First-principles data

GGA-PBE gives monoclinic SnWO5 in Pm (ε_biax = +1.6% in the (001) plane) a direction-averaged hole mass mh (harmonic mean) of 2.159 m0.

GGA-PBEsol gives orthorhombic ordered Si1.5Ge0.5C in Pmm2 (ε_biax = +1.6% in the (010) plane) (remark: doubtful: the k-mesh, or the interpolation on it, may be too coarse) an average volume per atom of 13.4 Å^3/atom.

GLLB-SC predicts that Y2AlN3 in Immm has a calculated direct band gap of 2.701 eV.

PET-OMAD-S (machine-learned potential) predicts that cubic ordered GaSb0.25As0.75 in P-43m (remark: without LO-TO splitting) has a maximum zone-center phonon frequency (no LO-TO splitting) of 245 1/cm.

BLYP predicts that BiAs3Se2Te4 in Imm2 has a mean density of states in a window of roughly ±0.2 eV centred on EF of 0.554 states/eV per atom.

PW91 predicts that rhombohedral LaLuAl2O6 in R32 has a direction-averaged hole mass mh (harmonic mean) of 0.940 m0.

GGA-PBEsol gives orthorhombic OsSe2 in Pnnm a K0 of 163 GPa.

PET-OMat-S (machine-learned potential) predicts that PdMn in Pm-3m (at 10 GPa) (remark: without LO-TO splitting) has a maximum zone-center phonon frequency (no LO-TO splitting) of 221 1/cm.

DFT-LDA gives hexagonal WReS2Se2 in P-6m2 (ε_biax = -1.6% in the (11-20) plane) a calculated bandgap of 0.00 eV.

GGA-PBE predicts that rhombohedral ordered Ge1.5Si1.5N4 in R3 (constrained to the Hf3Si3N8 lattice) has a lowest optical phonon frequency at Γ (imaginary shown as negative) of 149.6 1/cm.

GFN1-xTB (tight binding) predicts that GeSi4C5 in Cm (+4.5% biaxial strain in the (100) plane) has an average volume per atom of 12.0 Å^3/atom.

GGA-PBEsol gives monoclinic ordered Si2.5Ge0.5N4 in Pm (ε_biax = -0.8% in the (100) plane) (remark: doubtful) an electron band mass of 0.76 m0.